DFT results

- 4H-SiC in P63mc, Sb on C's site, 4H polytype, hexagonal (h) C site, charge +1, no free-carrier scattering, 1e20 defects/cm³: r2SCAN + T-matrix and Boltzmann transport (remark: this method missed its lab check on dopants that give free carriers; the defect's scattering is probably a little low) mean phonon-defect scattering rate τ⁻¹ at 2 THz from the force-constant perturbation V$_K$ alone 0.088 ns⁻¹, mean phonon-defect scattering rate τ⁻¹ at 3 THz from the force-constant perturbation V$_K$ alone 0.46 ns⁻¹, mean phonon-defect scattering rate τ⁻¹ at 4 THz from the force-constant perturbation V$_K$ alone 1.6 ns⁻¹, mean phonon-defect scattering rate τ⁻¹ at 6 THz from the force-constant perturbation V$_K$ alone 13 ns⁻¹, mean phonon-defect scattering rate τ⁻¹ at 8 THz from the force-constant perturbation V$_K$ alone 160 ns⁻¹, mean phonon-defect scattering rate τ⁻¹ at 12 THz from the force-constant perturbation V$_K$ alone 89 ns⁻¹
- CH$_3$CH(CH$_2$)CH$_3$* ⟶ CH$_3$C(CH$_2$)CH$_3$* + H* at the Al-terminated (110) facet of γ-phase TiAl: optB88-vdW//rev-vdW-DF2 (remark: the same calculation in rev-vdW-DF2 missed its lab check) E$_a$ from the adsorbed reactant 0.94 eV
- wurtzite Zn0.67Mg0.33O with Zr on 2.08% of the cation sites and compensating vacancies on 2.08% of the cation sites, stress-free, one quasi-random Zn30Mg16ZrO48 cell, single domain: r2SCAN (remark: the same calculation in r2SCAN+rVV10 missed its lab check) 33 component of the piezoelectric strain tensor d 25.9 pm/V, 31 component of the piezoelectric strain tensor d -10.1 pm/V, 15 component of the piezoelectric strain tensor d -9.1 pm/V, effective piezoelectric coefficient d33,f of a clamped film along c 11.91 pm/V
- B at the coincidence interface of Ir(111) with Si-terminated 3C-SiC(111), one solute atom per 0.77 nm², matched at 4:3 surface cells, rotated by 30°, SiC strained by 1.9% and 1.9%: r2SCAN (remark: not checked against measurements; an idealized interface, with no sites tried inside the SiC; the conductor would break within itself first) interstitial-solute segregation energy to the Ir fracture surface from bulk iridium (negative for favorable segregation) -1.39 eV
- HF + GeH$_2$F(GeH$_3$) → GeH$_2$F$_2$ + GeH$_4$ (in water), undissociated molecules at 1 mol/L in pure water, no explicit solvent: DLPNO-CCSD(T)/CBS//B3LYP-D4 plus ωB97M-V/SMD solvation (remark: checked against only a few measurements; the continuum hydrates HF too weakly) G(products) − G(reactants) at 25 °C -32.7 kJ mol⁻¹
- PtAl in P2$_1$3, unsupported 1.22-nm-thick nanosheet with (100) faces, made, 10 atomic layers, both faces Al/Pt-terminated and cut 0.92 Å above the next Al/Pt layer: PBEsol + non-self-consistent spin-orbit coupling on rescaled r2SCAN geometries N(E$_F$) 0.238 states/(eV atom)
- the gas-phase reaction Si(CH3)3(NHSi(CH3)3) + C6H5OH → Si(CH3)3(OC6H5) + Si(CH3)3(NH2), second reactant: a molecular model of a phenolic hydroxyl; surface modeled: an oxidised carbon mask, or a resist: transition-state theory with Eckart tunneling on PW6B95-D3(BJ)//ωB97X-D3(BJ) (remark: not checked against measurements; part of the path wasn't followed, so the barrier may be higher) log10(k$_∞$/cm³ molecule⁻¹ s⁻¹) at 100 °C -27.8, log10(k$_∞$/cm³ molecule⁻¹ s⁻¹) at 200 °C -25.5, log10(k$_∞$/cm³ molecule⁻¹ s⁻¹) at 300 °C -23.9, log10(k$_∞$/cm³ molecule⁻¹ s⁻¹) at 400 °C -22.9
- RuH(PF$_2$)(ads) → Ru(PF$_2$)(ads) + H(ads) on the Ru(0001) surface: RPBE//rev-vdW-DF2 E$_a$ from the adsorbed reactant 0.14 eV
- first intermediate in the aqueous cleavage of the Si-Si bond of SiH(OSiH3)2-SiH3 (a cluster model of silicon's native oxide) by OH⁻, 3 further explicit waters, etchant at 1 mol/L, associative path; at this point: adduct: B3LYP-D4/C-PCM Si-Si bond distance (bond to the leaving group) 2.351 Å
- non-crystalline In–Ga–Zn oxide with [In]:[Ga]:[Zn] = 1:3:6, Zn atom (neighbours O at 1.91, 1.96 and 2.01 Å; H at 1.71 Å; nearest metal Zn at 2.89 Å; 1.71 Å from the defect) at interstitial H (charge -1; as H on metal; nearest metals Zn at 1.7 Å, In at 1.8 Å, In at 2.7 Å, Zn at 3.3 Å and In at 3.4 Å): LAK ΔSCF on r2SCAN geometries (remark: not checked against measurements; a learned potential made the glass; usually not the lowest form at this charge; without the cell's charged background, about 0.2 eV higher per unit of positive charge) Zn 2p BE shift vs. mean Zn BE of the defect-free film -0.10 eV
- Si_ad on the (111) face of Ir, 1.7 Si atoms/nm², most stable site: rev-vdW-DF2 frequency ν of the softest of the three localized Si modes with the host held fixed 210 cm^-1, frequency ν of the second stiffest of the three localized Si modes with the host held fixed 210 cm^-1, frozen-host frequency of the hardest of the three vibrational modes of the silicon atom 337 cm^-1
- wurtzite Al$_{0.75}$Sc$_{0.25}$N with 12.5% B on the cation sublattice, stress-free, one quasi-random Al30Sc12B6N48 cell, lowest unconstrained path found for polarization reversal in 48 formula units: r2SCAN (remark: not checked against measurements) switching barrier E$_b$ 44.6 meV per formula unit
- dissociative ionization of gaseous C$_2$F$_3$Cl into CFClCF + F⁺ + 2 e⁻ by electron impact, parent molecule: chlorotrifluoroethylene: PBE0-D3(BJ)//ωB97X-D3(BJ) thermochemical reaction threshold ΔE(0 K) 22.77 eV
- a-HfO$_2$ with an OH site density of 6.7 sites/nm², reaction O-H* + HfI4 → O-HfI3* + HI at a full inhibitor layer of (dimethylamino)trimethylsilane (bound by SiMe3(NMe2) + H* → SiC3H9* + C2H7N; 2.5 per nm²), 1.19 nm² cell, gas at 10 Pa: transition-state theory on optB88-vdW//r2SCAN+rVV10 (remark: not checked against measurements; one patch of a glass that a learned potential made; with estimated vibrations) log10(net TOF / s⁻¹) at 150 °C, without competing reactions -7.8, log10(net TOF / s⁻¹) at 250 °C, without competing reactions -6.7, log10(net TOF / s⁻¹) at 350 °C, without competing reactions -5.9
- Ga dangling bond (backed by three N) with added H near the interface of SiO2 on GaN(1-100), 0.6 Å into the GaN from interface 1: r2SCAN (remark: one site in one model; a lower structure may be missing; not checked against measurements) energy gain on capture of a free H atom (positive if bound) without change of the charge state 0 3.36 eV, H binding energy E$_b$ (free-atom reference, positive if bound, E$_F$ at the GaN CBM) 3.36 eV
- gaseous Mo(NMe2)⁻, quintet, anion of: (dimethylamido)molybdenum: ωB97X-D3(BJ) Hirshfeld charge of the molybdenum atom -0.53 e, partial charge of the N(CH₃)₂ ligand by Hirshfeld partitioning -0.47 e, Mo Hirshfeld spin population 3.83, Hirshfeld α − β electron population of the N(CH₃)₂ fragment 0.17